Task: estimate the ωB97X-D3(BJ) result for gaseous WCl5(NiPr2)⁺ (doublet, cation of: pentachloro(diisopropylamido)tungsten) (remark: the ion is at best metastable).
Answer: max. bond angle Cl-W-N 180 °

Q: What does ωB97X-D3(BJ) give for gaseous WCl5(NMe3)⁻ (triplet, anion of: pentachloro(trimethylamine)tungsten)?
A: The max. bond angle Cl-W-N is 176 °.